Computed values

[PBE0-D3(BJ)//ωB97X-D3(BJ)] the gas-phase dissociative ionization e⁻ + Ni(O2CH)2 → Ni(O2CH)⁺ + O2CH + 2 e⁻ (remark: not checked against measurements; a ground state's spin is unsure): 0 K thermochemical limit for the reaction = 12.31 eV
[ωB97M-V//ωB97X-D3(BJ)] dissociative attachment of a free electron to WF2(OH) (gas phase, products WF(OH)⁻ and F) (remark: not checked against measurements; a ground state's spin is unsure): 0 K thermochemical limit for the reaction = 4.48 eV
[r2SCAN-D4//ωB97X-D3(BJ)] gas-phase ion-pair formation e⁻ + BMe(OMe) → B(OMe)⁺ + CH3⁻ + e⁻ (remark: not checked against measurements): 0 K thermochemical limit for the reaction = 11.37 eV
[B2GP-PLYP-D3(BJ)//ωB97X-D3(BJ)] the gas-phase dissociative electron attachment e⁻ + RhH(chd) → Rh(chd) + H⁻, chd: 1,3-cyclohexadiene (remark: not checked against measurements): 0 K thermochemical limit for the reaction = 2.58 eV
[PBE0-D3(BJ)//ωB97X-D3(BJ)] the gas-phase dissociative electron attachment e⁻ + InH2(OSiMe3) → InH2⁻ + OSiMe3 (remark: not checked against measurements): 0 K thermochemical limit for the reaction = 2.62 eV
[PBE0-D3(BJ)//ωB97X-D3(BJ)] the gas-phase ion-pair formation e⁻ + PdMe → Pd⁺ + CH3⁻ + e⁻ (remark: not checked against measurements): 0 K thermochemical limit for the reaction = 10.26 eV
[PBE0-D3(BJ)//ωB97X-D3(BJ)] the gas-phase dissociative ionization e⁻ + GeCl4(NH3) → GeCl3(NH3)⁺ + Cl + 2 e⁻ (remark: not checked against measurements): 0 K thermochemical limit for the reaction = 9.82 eV
[ωB97M-V//ωB97X-D3(BJ)] gas-phase ion-pair dissociation e⁻ + SnCl3(O2CH) → SnCl2(O2CH)⁺ + Cl⁻ + e⁻ (remark: not checked against measurements): 0 K thermochemical limit for the reaction = 7.83 eV